1. monoclinic ordered InAs0.5Sb0.5 in C2/m, (010) facet, 10.1 Å thick film: DFT-r2SCAN surface energy 0.40 J/m²
2. cubic Y3Sc2Al3O12 in Ia-3d, neutral Sc_Al, 80 atoms per supercell, pure elements as reference: DFT-PBEsol formation energy -0.47 eV
3. hexagonal ThPtIn in P-62m, neutral V_Th, 27 atoms per supercell, pure elements as reference: MACE-MPA-0 (machine-learned potential) formation energy 3.02 eV
4. cubic Ta3Pt in Pm-3n: DFT-PBEsol volume 16.9 Å³ per atom
5. trigonal TlGeVCl6 in P312, neutral Li_i, supercell of 27 atoms: DFT-PBEsol theoretical widest gap near the Fermi level 1.231 eV, theoretical gap between filled and empty levels 0.000 eV
6. sulvanite-type Cu3TaTe4, Bi_Te, substitution level 1/16: DFT-HSE06 (remark: doubtful: the run may have ended in a false, metastable or unconverged electronic or spin state) theoretical widest gap near the Fermi level 1.387 eV, theoretical gap between filled and empty levels 0.000 eV
7. SrAu2AgAl2 in P-3m1, (11-20) surface, 8.8 Å film: DFT-HSE06 theoretical band gap 0.00 eV
8. orthorhombic Ti3Mo in Imma, (110) facet, 9.0 Å thick film: DFT-PBEsol mean distance to the nearest neighbour 2.599 Å, distance between the film's outermost nuclei 6.724 Å, shortest distance between two atoms 2.574 Å